Simulation summary

We ran r2SCAN meta-GGA on TiWO4 [#12] and found that its shear modulus is 109 GPa and its Young's modulus is 284 GPa. We ran r2SCAN meta-GGA on Nb4VN5 [#194] and found that its shear modulus is 223 GPa and its Young's modulus is 542 GPa. When Sc10Ti13N27 [C2/m] is calculated with DFT (PBEsol), the shear modulus is 138 GPa and the Young's modulus is 336 GPa. We ran r2SCAN+rVV10 on Sb2TeSe2 [#160] and found that its shear modulus is 21 GPa and its Young's modulus is 52 GPa.